Task: estimate the DFT-r2SCAN result for the titanium oxide Ti3O4 [I4/mmm].
Answer: crystal density 4.97 g/cm^3, energy relative to competing phases 40 meV per atom, cohesive energy E_c 6.64 eV atom⁻¹ and total DOS at the Fermi energy 0.30 per eV per atom

Q: What does r2SCAN+rVV10 give for FeHg7As8P8 [P1]?
A: The crystal density is 6.87 g/cm^3, the energy relative to competing phases is 212 meV per atom, the cohesive energy E_c is 2.49 eV atom⁻¹ and the total DOS at the Fermi energy is 0.17 per eV per atom.

Task: estimate the DFT-r2SCAN result for the scandium zirconium titanium boride Sc8ZrTi9B36 [R-3m].
Answer: crystal density 4.22 g/cm^3, energy relative to competing phases 2 meV per atom, cohesive energy E_c 6.63 eV atom⁻¹ and total DOS at the Fermi energy 0.22 per eV per atom

Task: estimate the DFT-r2SCAN result for B2 GdRh.
Answer: crystal density 10.55 g/cm^3, energy relative to competing phases -44 meV per atom, cohesive energy E_c 5.51 eV atom⁻¹ and total DOS at the Fermi energy 0.40 per eV per atom

Q: What does DFT-r2SCAN give for LiTaSiO5 [C2/c]?
A: The crystal density is 5.14 g/cm^3, the energy relative to competing phases is 6 meV per atom and the cohesive energy E_c is 6.53 eV atom⁻¹.

Q: What does DFT-r2SCAN give for the calcium iridium vanadium oxide Ca7Ir16VO48 [P1]?
A: The crystal density is 7.73 g/cm^3, the energy relative to competing phases is 81 meV per atom and the cohesive energy E_c is 5.11 eV atom⁻¹.

Task: estimate the r2SCAN+rVV10 result for Mg2ZnSe2S [P21].
Answer: crystal density 3.56 g/cm^3, energy relative to competing phases 40 meV per atom and cohesive energy E_c 3.59 eV atom⁻¹

Task: estimate the r2SCAN+rVV10 result for the indium tin telluride InSn6Te8 [R-3].
Answer: crystal density 6.00 g/cm^3, energy relative to competing phases 100 meV per atom, cohesive energy E_c 3.10 eV atom⁻¹ and total DOS at the Fermi energy 0.44 per eV per atom

Q: What does DFT-r2SCAN give for Zr4Ni2N [Fd-3m]?
A: The crystal density is 7.29 g/cm^3, the energy relative to competing phases is 37 meV per atom, the cohesive energy E_c is 6.11 eV atom⁻¹ and the total DOS at the Fermi energy is 0.63 per eV per atom.

Q: What does DFT-r2SCAN give for CsB3O5 [P212121]?
A: The crystal density is 3.31 g/cm^3, the energy relative to competing phases is -19 meV per atom and the cohesive energy E_c is 6.31 eV atom⁻¹.
In experiments on it, the density is 3.357 g/cm³ (single crystal).

Task: estimate the DFT-r2SCAN result for Ca16RuSi7O32 [Cm].
Answer: crystal density 3.10 g/cm^3, energy relative to competing phases 31 meV per atom and cohesive energy E_c 6.10 eV atom⁻¹

Q: What does r2SCAN+rVV10 give for the tin tantalum selenide SnTaSe2 [P-6m2]?
A: The crystal density is 8.17 g/cm^3, the energy relative to competing phases is 5 meV per atom, the cohesive energy E_c is 5.00 eV atom⁻¹ and the total DOS at the Fermi energy is 0.30 per eV per atom.

Task: estimate the r2SCAN+U+rVV10 result for the manganese vanadium oxide MnV2O5 [Cmcm].
Answer: crystal density 3.77 g/cm^3 and energy relative to competing phases 35 meV per atom

Task: estimate the DFT-r2SCAN result for elpasolite Cs2NaYF6.
Answer: crystal density 4.44 g/cm^3, energy relative to competing phases -24 meV per atom and cohesive energy E_c 4.79 eV atom⁻¹

Q: What does r2SCAN+rVV10 give for the cobalt aluminum boride Co3Al2B2 [Cmmm]?
A: The crystal density is 6.23 g/cm^3, the energy relative to competing phases is 46 meV per atom, the cohesive energy E_c is 5.36 eV atom⁻¹ and the total DOS at the Fermi energy is 0.30 per eV per atom.

Task: estimate the DFT-r2SCAN result for SrNiAl2 intermetallic [Cmcm].
Answer: crystal density 3.99 g/cm^3, energy relative to competing phases 22 meV per atom, cohesive energy E_c 3.85 eV atom⁻¹ and total DOS at the Fermi energy 0.49 per eV per atom

Q: What does r2SCAN+rVV10 give for SrCu2GeSe4 [Ama2]?
A: The crystal density is 5.34 g/cm^3, the energy relative to competing phases is 14 meV per atom and the cohesive energy E_c is 3.93 eV atom⁻¹.
Experiment gives it a density of 5.279 g/cm³ (orthorhombic, single crystal, from X-ray cell).

Task: estimate the r2SCAN+rVV10 result for Ti8N5 [P-4m2].
Answer: crystal density 5.05 g/cm^3, energy relative to competing phases 45 meV per atom, cohesive energy E_c 6.51 eV atom⁻¹ and total DOS at the Fermi energy 0.49 per eV per atom

Q: What does r2SCAN+U give for MgMn2(PO4)2 [P21/c]?
A: The crystal density is 3.47 g/cm^3 and the energy relative to competing phases is 1 meV per atom.

Q: What does DFT-r2SCAN give for the manganese iron zinc nitride Mn6FeZnN2 [P4/mmm]?
A: The crystal density is 6.52 g/cm^3, the energy relative to competing phases is 23 meV per atom, the cohesive energy E_c is 3.83 eV atom⁻¹ and the total DOS at the Fermi energy is 0.37 per eV per atom.

Task: estimate the DFT-r2SCAN result for the gadolinium tin nitride Gd3SnN [Pm-3m].
Answer: crystal density 8.79 g/cm^3, cohesive energy E_c 5.16 eV atom⁻¹ and total DOS at the Fermi energy 0.435 per eV per atom

Q: What does HSEsol give for Ag8Al7SnTe16 [I-4]?
A: The crystal density is 5.49 g/cm^3 and the energy relative to competing phases is 25 meV per atom.

Q: What does DFT-r2SCAN give for Cu2HgSiSeS3 [Cm]?
A: The crystal density is 5.52 g/cm^3, the energy relative to competing phases is 30 meV per atom and the cohesive energy E_c is 3.49 eV atom⁻¹.

Q: What does r2SCAN+U give for delafossite AgFeO2 [R-3m]?
A: The crystal density is 6.51 g/cm^3 and the energy relative to competing phases is -30 meV per atom.
In the lab, AgFeO2 (R-3m) shows a density of 6.39 g/cm³ (delafossite, single crystal, Berman balance in toluene).

Task: estimate the DFT-r2SCAN result for the lanthanum silver silicide La2AgSi3 [Fmmm].
Answer: crystal density 5.75 g/cm^3, energy relative to competing phases -42 meV per atom, cohesive energy E_c 4.87 eV atom⁻¹ and total DOS at the Fermi energy 0.27 per eV per atom

Task: estimate the DFT-r2SCAN result for PrIrSb [Pnma].
Answer: crystal density 11.02 g/cm^3, energy relative to competing phases 15 meV per atom and total DOS at the Fermi energy 0.48 per eV per atom

Q: What does DFT-r2SCAN give for Na5GeAs3 [P21/c]?
A: The crystal density is 3.27 g/cm^3, the energy relative to competing phases is -12 meV per atom and the cohesive energy E_c is 2.51 eV atom⁻¹.

Task: estimate the r2SCAN+U result for the iron titanium oxide Fe9Ti3O16 [P-1].
Answer: crystal density 4.84 g/cm^3 and energy relative to competing phases 10 meV per atom

Task: estimate the r2SCAN+D4 result for the yttrium nitride Y3N2 [R-3m].
Answer: crystal density 5.33 g/cm^3, energy relative to competing phases 37 meV per atom and total DOS at the Fermi energy 0.39 per eV per atom

Task: estimate the DFT-r2SCAN result for the lanthanum gallium titanium oxide La8Ga2Ti2O19 [Pm].
Answer: crystal density 5.54 g/cm^3, energy relative to competing phases 52 meV per atom and cohesive energy E_c 6.65 eV atom⁻¹

Q: What does DFT-r2SCAN give for Y27SiB53 [P-6m2]?
A: The crystal density is 5.02 g/cm^3, the energy relative to competing phases is 12 meV per atom, the cohesive energy E_c is 6.11 eV atom⁻¹ and the total DOS at the Fermi energy is 0.29 per eV per atom.

Task: estimate the r2SCAN+rVV10 result for Bi2Sb2Te3Se3 [R3m].
Answer: crystal density 6.86 g/cm^3, energy relative to competing phases 2 meV per atom and cohesive energy E_c 2.92 eV atom⁻¹